Computed values

transition-state theory on optB88-vdW//r2SCAN+rVV10 gives bis(ethylcyclopentadienyl)ruthenium adsorbed on a full inhibitor layer of thiophene (bound by thiophene → C4H4S*; 2.5 per nm²), less one molecule per cell, on bare Ru(0001) surface (A = 1.57 nm², P = 10 Pa) (remark: not checked against measurements; with estimated vibrations) a log10 of the fractional coverage of physisorbed or chemisorbed intact molecules in equilibrium with the gas at 250 °C, not counting reactions of -2.8.

RPBE//rev-vdW-DF2 gives SiHCl3* dissociation to SiCl3* and H* on the Co/Si-terminated CoSi(100) surface at a preadsorbed O coverage of 7.7 nm⁻² (1.17 nm² surface supercell) (remark: not checked against measurements; the surface itself rearranges; the layer rearranges into a lower form than its reference; an adsorbed state may be short-lived; it may split as it lands; the layer has a lower arrangement that the search missed) a reaction energy relative to isolated adsorbed species, without coadsorbate interactions of -1.08 eV.

transition-state theory on rev-vdW-DF2//r2SCAN+rVV10 gives the reaction O-GaMe2* + H2O → O-GaMe(OH)* + CH4 (co-reactant's ligand exchange; following O-H* + GaMe3 → O-GaMe2* + CH4; the grafted Ga is bonded to one O and one OH of the surface) on hydroxylated bixbyite In2O3(111) with 3.4 bridging OH/nm² (surface cell area 1.78 nm²) (remark: r2SCAN+rVV10 missed its lab check on barriers; the barrier may be largely the molecule's release from another site) a log10 of the rate in s⁻¹ per unoccupied site for gas-phase reactant at 1 Torr crossing the barrier at 200 °C of -1.1, a log10 of the rate in s⁻¹ per unoccupied site for gas-phase reactant at 1 Torr crossing the barrier at 300 °C of -0.5, a log10 of the rate in s⁻¹ per unoccupied site for gas-phase reactant at 1 Torr crossing the barrier at 400 °C of 0.0, a log10[k(100 °C)/s⁻¹], starting from the adsorbed state of -2.4, a log10[k(200 °C)/s⁻¹], starting from the adsorbed state of 1.0 and a log10[k(300 °C)/s⁻¹], starting from the adsorbed state of 3.3.

r2SCAN-D4//ωB97X-D3(BJ) gives gas-phase ligand exchange between MoO2Br2 and Zn(C2H5)2 to form MoO2(C2H5)Br and Zn(C2H5)Br (remark: not checked against measurements) a ΔH of reaction at 298 K of -56.1 kJ/mol.

HISS predicts that a substitutional chlorine impurity (Cl_O) in amorphous Ga2O3 (O site, first coordination shell in the undefected structure: 3 Ga at 1.81, 1.87, 1.92 Å) (remark: a learned potential made the glass; not checked against measurements; one site in one model) has a (−1/+1) level's depth below the conduction band minimum of 0.38 eV.

r2SCAN+rVV10 predicts that t-phase Hf0.5Zr0.5O2 (space group P42/nmc) (in-plane lattice fixed to the polar phase's (101) plane at +2% biaxial strain, most stable orientation of this phase, one Hf16Zr16O64 special quasirandom structure) (remark: this method missed its lab check; the tetragonal cell is distorted, and is tetragonal only on average) has an ε_r^S (static, mean) of 35.7, a static relative permittivity perpendicular to the film plane, strain held fixed, 4-fold axis inclined about 45° to the normal of 30.3, a lowest principal low-frequency permittivity at constant strain, electronic plus ionic of 18.5, an intermediate principal value of the clamped static dielectric tensor of 43.0 and a largest principal low-frequency dielectric constant, clamped (fixed strain) of 45.7.

r²SCAN gives the F-43m GaAs host with germanium incorporated at 1.56% of the arsenic lattice positions (3.4×10²⁰ cm⁻³) (neutral dopants in a periodic supercell, undoped r2SCAN lattice parameters) (remark: not checked against measurements) a spin–orbit coupling (SOC) contribution to the depth of E_F below the valence band top for the pure host with rigid bands at the same hole density of 0.086 eV.

ωB97M-V//ωB97X-D3(BJ) predicts that the gas-phase dissociation GeMe3(NH2) → GeMe3 + NH2 (remark: not checked against measurements) has a ΔE_diss(0 K) of 3.79 eV.

r2SCAN+rVV10 gives HF-dosed m-HfO2(-111), initially clean, at an uptake of 1.5 HF nm⁻² (surface unit cell of 1.31 nm²) an initial-state mean Bader charge of the surface hafnium atoms that go on to bond 1 added F of 2.69 e, a ⟨q_Bader⟩ after modification, surface Hf coordinated by 1 added F of 2.74 e, a starting mean length of the surviving Hf–O back bonds at surface Hf to which 1 added F will be bonded of 2.098 Å and a post-modification average Hf–O back-bond distance (unbroken bonds) at surface Hf sites with 1 added F of 2.166 Å.

ωB97M-V//ωB97X-D3(BJ) gives gaseous RhI4 (name: rhodium tetraiodide) (remark: a ground state's spin is unsure; spin-contaminated) an energy of the rearranged cation relative to the cation at the neutral geometry of -0.66 eV.

RPBE on r2SCAN+rVV10 geometries predicts that single Cs atom on unsupported 1H-phase WSe2 monolayer with one W atom removed (remark: the same calculation in r2SCAN+rVV10 missed its lab check) has an adsorption energy at the most stable site, relative to the isolated atom (positive = bound) of 2.30 eV, an energy at the penetration transition state, referenced to the free atom of 3.12 eV, an energy change from an adatom on the pristine sheet to the most stable site of -1.68 eV and an energy at the through-sheet saddle point with respect to an adatom on the defect-free sheet of 3.75 eV.

PBEsol gives rutile-phase TiO2 (pseudomorphic (001) layer on RhO2, P42/mnm symmetry) (remark: not checked against measurements) a lowest Γ-point optical phonon frequency (24-atom cell, no LO-TO splitting) of 48 cm-1 and a frequency of the highest zone-center optical mode (24 atoms per cell, no LO/TO splitting) of 845 cm-1.

ωB97M-V//ωB97X-D3(BJ) predicts that the gas-phase dissociative ionization e⁻ + Al(EtCp)Me2 → Al(EtCp)Me⁺ + CH3 + 2 e⁻ (remark: not checked against measurements) has a thermodynamic threshold energy at 0 K of 8.17 eV.

HSE06//r2SCAN+rVV10 predicts that the removal of one surface atom as AlF3(g) on AlN(10-10), with one F on each top Al and one H on each top N, after replacing 1.1 N per nm² by 3 F each (surface unit cell of 0.93 nm²) (remark: not checked against measurements; a rebuilt layer, which a real surface needn't reach; an upper bound) has a ΔE_rem (minimum over sites found, any ligands supplied by the surface) of 1.44 eV.

r2SCAN+rVV10 predicts that a C atom (in CO; bonded to O, and to 2 Ru and Al of the surface) of reacted Mo(CO)6 (split into C5MoO5 (on Al and Ru) and CO (on Al and Ru)) on clean RuAl(110) (at a coverage of 1.00/nm²) (remark: other products may be lower) has a C–O bond length of 1.18 Å, a shortest C–Ru_surf bond distance of 1.97 Å, a longest C–Ru bond length to the surface of 2.13 Å, a C–Al bond length to the surface of 2.31 Å and a Δz above the uppermost heavy atom of the adsorbate-free surface of 1.5 Å.

B2GP-PLYP-D3(BJ)//ωB97X-D3(BJ) predicts that the dissociative (e,2e) ionization of gas-phase SiF(OH)2 to OH⁺ and neutral SiF(OH) (remark: not checked against measurements) has a thermodynamic threshold energy at 0 K of 16.34 eV.